Simulation summary

- gaseous BH2I, 10 Pa in 100 Pa of N2: unimolecular rate theory on PBE0-D3(BJ) (remark: the same calculation in ωB97M-V missed its lab check on main-group rates) log10 of the upper-bound overall first-order rate of one-step unimolecular decomposition in s⁻¹ at 100 °C -37.8, log10 of the upper-bound overall first-order rate of one-step unimolecular decomposition in s⁻¹ at 200 °C -27.4, log10 of the upper-bound overall first-order rate of one-step unimolecular decomposition in s⁻¹ at 300 °C -20.6, log10 of the upper-bound overall first-order rate of one-step unimolecular decomposition in s⁻¹ at 400 °C -15.9
- antiparallel bilayer of Bi2Se3 on InSe in AbbA CbAcB stacking, stacking sequence read from the bottom up, capital letters denote anions, lattice-matched by strain: rev-vdW-DF2 (remark: not checked against measurements) electrostatic potential difference (vacuum above minus vacuum below) -5.2 mV, frequency of the shearing vibration between rigid layers 14.4 cm^-1, rigid-layer breathing mode frequency 21.0 cm^-1
- amorphous In-Ga-Zn oxide (In:Ga:Zn = 1:3:2), O atom (neighbours Ga at 1.90 Å (which has 5 O), Ga at 1.94 Å (4 O), Zn at 2.18 Å (4 O), In at 2.25 Å (5 O); 1.91 Å from the defect) at an O vacancy (charge +2; the missing O was bonded to 3 Ga; nearest metals Ga at 1.9 Å, Ga at 1.9 Å, Ga at 2.4 Å, Zn at 2.7 Å and Zn at 3.1 Å), 1 eV broadening, energy scale calibrated to ZnO's measured peak: r2SCAN with half a core hole (remark: not checked against measurements; a learned potential made the glass) O K-edge XAS peak cross-section (1st of 2 peaks) 1.37 Mb, O K-edge XAS intensity at the top of peak 2 of 2 (as a cross section) 1.02 Mb
- breaking of the Si-Ge bond in a cluster model of SiGe, Si(GeH3)F2-GeH3, on reaction with F⁻ in the aqueous phase, associative attack at 1 molar etchant, with 3 more water molecules included explicitly: B3LYP-D4/C-PCM (remark: this method missed its lab check; ωB97M-V's barriers for Ge and SiGe are far above those from measured etch rates) G(top) − G(bottom) at 25 °C for the two points that set the ωB97M-V barrier 54.5 kJ mol⁻¹
- amorphous phase of InGaZnO4 (270 K/ps quench), O atom (bonded to 2 In, 1 Ga and 1 Zn at 1.98 to 2.20 Å), quenched sample no. 1, free of defects: r²SCAN (remark: such values missed their lab check; a learned potential made the glass) ¹⁷O QCC (C_Q) 2.69 MHz, electric-field-gradient (EFG) asymmetry η 0.46
- CHCCHC* → CCHCC* + H* on Ru(10-15): harmonic transition-state theory on optB88-vdW//rev-vdW-DF2 (remark: the same calculation in rev-vdW-DF2 missed its lab check on barriers) log₁₀ of the forward rate constant k_f (s⁻¹) at 200 °C 6.0, log₁₀ of the forward rate constant k_f (s⁻¹) at 300 °C 7.4, log₁₀ of the forward rate constant k_f (s⁻¹) at 400 °C 8.3, log10(k_rev/s⁻¹) at 300 °C, per site at unit coverages 5.9
- gas-phase dissociative ionization e⁻ + WO2Et2 → W(O)Et2⁺ (rearranged) + O + 2 e⁻: r2SCAN-D4//ωB97X-D3(BJ) (remark: not checked against measurements) thermodynamic threshold (T = 0 K) 14.16 eV
- tetragonal (P42/nmc) Hf0.5Zr0.5O2 with Ge on 18.8% of the cation sites, stress-free, one quasi-random Hf13Zr13Ge6O64 cell: HSE06 (remark: not checked against measurements; the tetragonal cell is distorted, and is tetragonal only on average) shortest axis of the pseudocubic unit cell 4.993 Å, intermediate pseudo-cubic cell parameter 5.046 Å, longest cell edge in the pseudocubic setting 5.285 Å